Calculated properties

Ir1 Sb1 Te1 (Pca2₁, orthorhombic)
functional: LDA
remark: doubtful: it includes the strain energy of another functional's geometry
ΔE_f: -0.30 eV atom⁻¹

Fe1 Hg1 O1 (C2/m, monoclinic)
functional: LDA+U
net magnetization: 1.18 μ_B/atom

Br1 La5 Sb3 (P6₃/mcm, hexagonal), neutral antimony monovacancy, 36-atom cell
functional: r2SCAN
mean radial displacement of the defect's first coordination shell (positive outward): 0.046 Å
largest host-atom relaxation distance: 0.127 Å

ordered Ta₀.₅Nb₀.₅WS₄ (P3m1, trigonal), neutral lithium interstitial, 36-atom cell, from the pure elements
functional: optPBE-vdW
remark: doubtful: it includes the strain energy of another functional's geometry
formation energy: -1.00 eV

CuAl2-type FeGe₂, nickel on the iron site, 1 in 8
functional: PBEsol
substitution energy E_sub: -0.08 eV

ordered PdAu₆Al₀.₅In₀.₅ (Cmmm, orthorhombic)
functional: PBEsol
computed band gap: 0.00 eV

In6 N1 P2 Ti6 (C2/m, monoclinic)
functional: r2SCAN
computed band gap: 0.00 eV

Al1 Nb1 O7 Sc2 (010) surface (Cm, monoclinic), 13.3 Å film
functional: HSE06
ionization energy: 7.32 eV

Au5Sn (R32), Be substituting for Au (next to 10 Au and 2 Sn), 1 in 20
functional: PBEsol
substitution energy E_sub: 0.38 eV

Ga1 Ge2 V5 (101) surface (I4/mcm, tetragonal), 8.5 Å film
functional: PET-MAD-S 1.6 (machine-learned potential)
surface energy σ: 2.23 J/m²

ordered W₀.₆Mo₀.₄S₂ (Cm, monoclinic), 2D slab, 2 layers
functional: r2SCAN+D3(BJ)
remark: doubtful
electron affinity: 4.17 eV

La5 N1 S4 (112̄0) surface (R3̄m, rhombohedral), 4.0 Å film
functional: PBEsol
mean density of states in a window of roughly ±0.2 eV centred on E_F: 1.004 states/eV per atom